First-principles data

Compound & System & Method & Remark & Energy barrier for the surface reaction from the adsorbed initial state [eV] \\
\hline
the reaction Rh(acac)(CO)2* → Rh(CH3C(O)CHC(CH2)O)(CO)2* + H* on Rh(211) precovered with 7.9 O per nm² & 1.78 nm² cell, acac: acetylacetonate & optB88-vdW//rev-vdW-DF2 & the same calculation in rev-vdW-DF2 missed its lab check on clean surfaces' barriers; the surface itself rearranges; the layer rearranges into a higher form than its reference, and a lower one may exist & 1.23 \\
MoO2Br2* → MoO2Br* + Br* on Mo(110) precovered with 10.7 CO/nm² & surface cell area 1.12 nm² & optB88-vdW//rev-vdW-DF2 & the same calculation in rev-vdW-DF2 missed its lab check on clean surfaces' barriers; it may split as it lands; the saddle has no imaginary mode on a rigid slab & 0.53 \\